Calculated properties

Crystal & System & Theory & Remark & Adsorption energy before reaction (negative if bound) [eV] & Reaction energy (from the separated reactants to the separated products) [eV] & Reaction energy (from the separated reactants to the adsorbed products, before desorption) [eV] & Desorption energy of the gaseous product [eV] \\
\hline
hydroxylated α-cristobalite SiO2(101) (single silanols, 4.9 OH/nm²) & reaction O-Zr(C5H5)(NMe2)2* + H2O2 → O-Zr(C5H5)(NMe2)(OOH)* + HNMe2 (co-reactant's ligand exchange; following O-H* + ZrCp(NMe2)3 → O-Zr(C5H5)(NMe2)2* + HNMe2; the grafted Zr is bonded to one O of the surface), 1.63 nm² cell & HSE06-D3(BJ)//r2SCAN+rVV10 with a ωB97M-V cluster correction & not checked against measurements & -0.33 & -0.67 & -1.32 & 0.64 \\
Ge(110) surface with H termination & reaction GeCl4(g) + H* → GeCl3* + HCl(g) (exchange with a surface group; the two bonds swap partners) at a surface Ge atom, 1.36 nm² cell & rev-vdW-DF2//r2SCAN+rVV10 & not checked against measurements & -0.29 & -0.28 & -0.53 & 0.25 \\